First-principles data

With LAK + a wind-force scattering model, we obtain for the hop of a single Hf impurity into an adjacent Al vacancy in Al (space group Fm-3m) (2.83 Å hop along (0, 0.5, 0.5) in fractional coordinates) (remark: the same calculation in r2SCAN missed its lab check) an electromigration wind-force coefficient K, Z*_wind × ρ, with j parallel to the jump vector (negative = force in the direction of electron flow) of -623 μΩ-cm.

Calculations on the hop of a single Ge impurity into an adjacent Mo vacancy in Mo (space group Im-3m) (2.73 Å hop along (0.5, 0.5, 0.5) in fractional coordinates) with r2SCAN + a wind-force scattering model (remark: this method missed its lab check; its sign is often wrong in transition metals) yield an electromigration wind-force coefficient K, Z*_wind × ρ, with j parallel to the jump vector (negative = force in the direction of electron flow) of 64 μΩ-cm.

With r2SCAN + a wind-force scattering model, we obtain for the hop of a single V impurity into an adjacent Ir vacancy in Ir (space group Fm-3m) (2.72 Å hop along (0, 0.5, 0.5) in fractional coordinates) (remark: this method missed its lab check; rough, as its electronic state may switch along the path; not relaxed in its magnetic state; its sign is often wrong in transition metals) an electromigration wind-force coefficient K, Z*_wind × ρ, with j parallel to the jump vector (negative = force in the direction of electron flow) of 141 μΩ-cm.

Calculations on the hop of a single Co impurity into an adjacent Ta vacancy in Ta (space group Im-3m) (2.86 Å hop along (0.5, 0.5, 0.5) in fractional coordinates) with r2SCAN + a wind-force scattering model (remark: this method missed its lab check; rough, as its electronic state may switch along the path; its sign is often wrong in transition metals) yield an electromigration wind-force coefficient K, Z*_wind × ρ, with j parallel to the jump vector (negative = force in the direction of electron flow) of 72 μΩ-cm.

With r2SCAN + a wind-force scattering model, we obtain for the hop of a single Cr impurity into an adjacent Ru vacancy in Ru (space group P6_3/mmc) (2.64 Å hop along (0.33, 0.67, 0.5) in fractional coordinates) (remark: this method missed its lab check; the functionals differ widely; its sign is often wrong in transition metals) an electromigration wind-force coefficient K, Z*_wind × ρ, with j parallel to the jump vector (negative = force in the direction of electron flow) of 79 μΩ-cm, an electron-wind coefficient K = Z*_wind ρ for current along c (negative for a push along the electron flow) of 80 μΩ-cm and an electron wind force coefficient K, ρZ*_wind, for I ⊥ c axis (negative if the atom is driven along the electron flow) of 76 μΩ-cm.